Simulation summary

platinum niobium selenide (PtNb₈Se₂₀) (space group C2/m) / r2SCAN+rVV10 / closest Se–Se contact distance: 2.36 Å / Pt–Se nearest-neighbor distance: 2.43 Å / Nb–Se nearest-neighbor distance: 2.58 Å
C₁₅H₁₀ClNO₂ (space group P1̄) / r2SCAN+rVV10 / C–H nearest-neighbor distance: 1.08 Å / C–O nearest-neighbor distance: 1.21 Å / C–N nearest-neighbor distance: 1.37 Å / closest C–C contact distance: 1.38 Å / C–Cl nearest-neighbor distance: 1.74 Å
magnesium neptunium oxide (MgNpO₄) (space group Cmmm) / r2SCAN+U / Np–O nearest-neighbor distance: 1.92 Å / Mg–O nearest-neighbor distance: 2.03 Å
La₄Bi₂AsP (space group P2/m) / r2SCAN+rVV10 / La–P nearest-neighbor distance: 3.08 Å / La–As nearest-neighbor distance: 3.10 Å / La–Bi nearest-neighbor distance: 3.27 Å
cesium erbium copper selenide (CsErCuSe₃) (space group Cmcm) / r2SCAN+rVV10 / Cu–Se nearest-neighbor distance: 2.41 Å / Er–Se nearest-neighbor distance: 2.79 Å / Cs–Se nearest-neighbor distance: 3.60 Å
TlCu2OsCl8 (space group P-1) / r2SCAN+U+rVV10 / Cu–Cl nearest-neighbor distance: 2.25 Å / Os–Cl nearest-neighbor distance: 2.29 Å / Tl–Cl nearest-neighbor distance: 3.13 Å
rubidium gold fluoride (RbAuF₆) (space group R3̄m) / r²SCAN / Au–F nearest-neighbor distance: 1.91 Å / Rb–F nearest-neighbor distance: 2.96 Å
Zr-Pd-Al compound ZrPdAl₂ (space group Cmcm) / r²SCAN / Pd–Al nearest-neighbor distance: 2.51 Å / Zr–Pd nearest-neighbor distance: 2.78 Å
Mg-V-Ir compound Mg₃VIr₄ (space group P4/mmm) / r²SCAN / Mg–Ir nearest-neighbor distance: 2.61 Å / V–Ir nearest-neighbor distance: 2.61 Å
C₁₃H₁₆N₂O₃Pd (space group P1̄) / r2SCAN+rVV10 / N–H nearest-neighbor distance: 1.03 Å / H–C nearest-neighbor distance: 1.08 Å / N–C nearest-neighbor distance: 1.15 Å / C–O nearest-neighbor distance: 1.24 Å / closest C–C contact distance: 1.38 Å / Pd–C nearest-neighbor distance: 1.96 Å
calcium iron fluoride (CaFe₂F₁₀) (space group Pc) / r2SCAN+U / Fe–F nearest-neighbor distance: 1.72 Å / Ca–F nearest-neighbor distance: 2.25 Å
CuC₅NH₃I₄ (space group P1̄) / r2SCAN+rVV10 / closest I–I contact distance: 2.76 Å
K2VBr2Cl4 (space group I4/m) / r2SCAN+U+rVV10 / V–Cl nearest-neighbor distance: 2.30 Å / V–Br nearest-neighbor distance: 2.52 Å / K–Cl nearest-neighbor distance: 3.26 Å
(O₂)Zn₂F₅ (space group Cmmm) / r²SCAN / closest O–O contact distance: 1.15 Å / Zn–F nearest-neighbor distance: 1.96 Å
potassium sodium manganese iodide (K₃Na₃MnI₈) (space group R3̄m) / r2SCAN+U+rVV10 / Mn–I nearest-neighbor distance: 2.98 Å / Na–I nearest-neighbor distance: 3.20 Å / K–I nearest-neighbor distance: 3.44 Å
Ti-Mo-Pd compound TiMoPd₆ (space group Pmm2) / r²SCAN / Mo–Pd nearest-neighbor distance: 2.70 Å / closest Pd–Pd contact distance: 2.70 Å / Ti–Pd nearest-neighbor distance: 2.72 Å
Pu-Ru-Ag compound Pu₂RuAg (space group P4/mmm) / r²SCAN / Pu–Ru nearest-neighbor distance: 2.94 Å / Pu–Ag nearest-neighbor distance: 3.25 Å
MgSO₃ (space group Pnma) / r²SCAN / S–O nearest-neighbor distance: 1.49 Å / Mg–O nearest-neighbor distance: 2.01 Å
thorium titanium oxide (ThTiO₄) (space group I4₁/amd) / r²SCAN / Ti–O nearest-neighbor distance: 1.81 Å / Th–O nearest-neighbor distance: 2.36 Å
La-Sc-Au compound LaScAu₄ (space group P4/mmm) / r²SCAN / closest Au–Au contact distance: 2.81 Å / Sc–Au nearest-neighbor distance: 2.86 Å / La–Au nearest-neighbor distance: 3.15 Å
zirconium nickel antimonide (ZrNi₉Sb₂) (space group P4/mmm) / r²SCAN / closest Ni–Ni contact distance: 2.59 Å / Ni–Sb nearest-neighbor distance: 2.60 Å / Zr–Ni nearest-neighbor distance: 2.62 Å
barium nickel silicide (BaNi₂Si₂) (space group I4/mmm) / r²SCAN / Ni–Si nearest-neighbor distance: 2.26 Å / Ba–Si nearest-neighbor distance: 3.48 Å
Sc4CoNi2Au (space group R-3m) / r²SCAN / Sc–Ni nearest-neighbor distance: 2.65 Å / Sc–Co nearest-neighbor distance: 2.69 Å / Sc–Au nearest-neighbor distance: 2.83 Å
copper chromium iridium oxide (CuCrIrO₆) (space group Cc) / r2SCAN+U / Cr–O nearest-neighbor distance: 1.82 Å / Ir–O nearest-neighbor distance: 1.89 Å / Cu–O nearest-neighbor distance: 1.96 Å